| compound | symmetry | theory | remark | enthalpy of mixing ΔH_mix from the Cmc21 end members SiS and GeS [meV/atom] |
|---|---|---|---|---|
| Si3GeS4 | Cm | r²SCAN+D3(BJ)-ATM | doubtful: it includes the strain energy of another functional's geometry | 0.514 |
| ordered Si0.5Ge0.5S | Cm | PBEsol+D3(BJ) | doubtful: it includes the strain energy of another functional's geometry | 13.90 |